Compound  System  Functional  Remark  ⁶⁹Ga nuclear quadrupole coupling eQV_zz/h [MHz]  Atomic spin population (Voronoi partitioning) [electrons]
wurtzite gallium(III) nitride  vacancy–Cd defect pair (V(N)–Cd(Ga)), charge +1, spin 1/2, about Cs symmetry, nucleus: Ga with 3 N at 1.89 Å, 3.24 Å from the atom with the most spin  r2SCAN on HSE06 geometries  this charge is never the stable one  88.5  0.102